Calculated properties

trirutile CoTa2O6 (calculated at 300 K) was studied in r2SCAN+U, where its phonon frequency at which cumulative κ_lat reaches 50% of the total equals 72 cm⁻¹ and its phonon frequency at which cumulative κ_lat reaches 90% of the total equals 252 cm⁻¹.
Ba3CoRu2O9 in #63 was studied in r2SCAN+U, where its shortest Ru–O distance equals 1.90 Å, its shortest Co–O distance equals 2.06 Å and its shortest Ba–O distance equals 2.88 Å.
ZnGa2Se4 in P-42m (at 600 K) was studied in r2SCAN meta-GGA, where its median mean free path (MFP) of heat-conducting phonons equals 39 nm, its median phonon group velocity (heat-carrying modes) equals 2.1 km/s and its median relaxation time of heat-carrying phonons equals 17 ps.
Within r2SCAN+U, Zn2VO4 in #12 (calculated at 300 K) is found to have a median heat-carrier speed in the least thermally conductive direction of 1.8 km/s and a median heat-carrier lifetime in the least thermally conductive direction of 1.4 ps.
Na3Ca3AlP4 in #186 (calculated at 300 K) was studied in r2SCAN meta-GGA, where its wavenumber below which modes carry 50% of the heat in a polycrystal with 100 nm grains equals 53 cm⁻¹ and its wavenumber below which modes carry 90% of the heat in a polycrystal with 100 nm grains equals 198 cm⁻¹.
Within r2SCAN+U+rVV10, NiSO4 in #11 (calculated at 300 K) is found to have a lattice thermal conductivity κ_L of 6.1 W/mK, a phonon thermal conductivity of the isotopically pure crystal of 6.1 W/mK, a lattice contribution to the thermal conductivity with 100 nm grains of 4.4 W/mK, a phonon thermal diffusivity D_ph of 2.6 mm²/s, a volumetric heat capacity at constant volume of 2.35 MJ/(m³ K) and an anharmonic phonon linewidth as a percentage of phonon frequency (weighted by heat capacity) of 1.9.
Within r2SCAN meta-GGA, Ba3ThF10 in #63 is found to have a cell volume per atom of 17 Å³/atom.
Within r2SCAN meta-GGA, CaZnSiO4·H2O in Cc is found to have a constant-volume specific heat capacity at 298 K of 0.712 J g⁻¹ K⁻¹.